First-principles data

HISS predicts that a sheet of BSe (two layers, turned 180°, Se over a hollow) has a computed direct band gap of 4.487 eV.
TASK gives a 2D sheet of NbS$_2$H (180°-twisted bilayer, S-on-S stacking) a computed direct band gap of 3.132 eV.
HSEsol gives a 2D sheet of MgCaSbI a computed direct band gap of 2.743 eV.
r²SCAN+rVV10 predicts that a 2D sheet of ordered Sn$_{0.5}$Ge$_{0.5}$Te has a computed direct band gap of 1.279 eV.
HSE06+D3 predicts that a sheet of LuOBr (two layers, parallel, Br over O) has a computed direct band gap of 5.227 eV and a bilayer E$_{bind}$ per unit area of 0.183 J/m2.
r²SCAN+rVV10 gives a 2D sheet of TlCaSCl (2L, parallel, top-layer Tl over bottom-layer Ca) a computed direct band gap of 1.686 eV.
r²SCAN+D3(BJ) gives a 2D sheet of Te$_2$As$_2$S (2L, parallel orientation, Te eclipsing Te) a computed direct band gap of 1.043 eV.
GLLB-SC gives a 2D sheet of ordered InSe$_{0.5}$S$_{0.5}$ a computed direct band gap of 3.058 eV.
DFT (PBEsol) predicts that a 2D sheet of Sb$_2$S$_2$Te (2L, parallel orientation, S eclipsing S) has a computed direct band gap of 1.050 eV.
sX-LDA gives a sheet of Pb2Bi2S5 (two layers, parallel, S over Bi) a computed direct band gap of 1.047 eV.
r2SCAN meta-GGA gives a sheet of SnAt2 (two layers, turned 180°, At over Sn) a computed direct band gap of 1.759 eV.
HSE06+D3(BJ) predicts that a 2D sheet of HgSnSe$_2$ (bilayer, 180° twist, Se on top of Sn) has a computed direct band gap of 0.320 eV.
TPSS predicts that a 2D sheet of PbAt$_2$ (two monolayers stacked with a 180° twist, astatine above deeper-lying astatine) has a computed direct band gap of 2.035 eV.
HSE06+D3 gives a 2D sheet of GaSe (gallium selenide) (bilayer, parallel stacking, Se above subsurface Se) a computed direct band gap of 2.321 eV and a bilayer E$_{bind}$ per unit area of 0.186 J/m2.
HSE06+D3 predicts that a 2D sheet of LaFI$_2$ (bilayer, 180° twist, I on top of F) has a computed direct band gap of 3.804 eV and a bilayer E$_{bind}$ per unit area of 0.140 J/m2.
r2SCAN meta-GGA predicts that a sheet of Sc2Se3 (two layers, turned 180°, Se over a deeper Se) has a computed direct band gap of 2.288 eV.